{"compound": "SiO2 on Si(001)", "system": "Si dangling bond (backed by three Si, a model of the Pb1 centre) near the interface, 0.6 Å into the Si from interface 2, total charge 0, reaction: Si-H + H2S → Si-SH + H2", "method": "HISS + transition-state theory with a kT/h prefactor", "remark": "one path at one site in one model; the reactants have a lower arrangement; not checked against measurements", "log10 of the forward rate constant (s⁻¹) from the ZPE-corrected barrier at 125 °C": -7.3, "log10 of the forward rate constant (s⁻¹) from the ZPE-corrected barrier at 400 °C": 1.2}